First-principles data

ωB97M-V//ωB97X-D3(BJ) predicts that the gas-phase dissociation PCl2(NHtBu)⁺ → PCl2 + NHtBu⁺ (rearranged) (remark: not checked against measurements; the ion is at best metastable) has a dissociation energy D_0 of -0.35 eV.